Crystal & Symmetry & Theory & Photon energy hν at the 1 per micron onset of direct absorption [eV] & Calculated absorption onset relative to the band gap [eV] & Photon energy hν at the 10 per micron onset of direct absorption [eV] & Absorption coefficient at 589 nm from direct transitions [per μm] & Photovoltaic efficiency limit of a 0.5 μm film from direct optical transitions [%] \\
\hline
NiTeO3 & Pnma & r2SCAN+U shifted to the HSE06 gap & 3.93 & 0.13 & 4.26 & 0.00 & 0.1 \\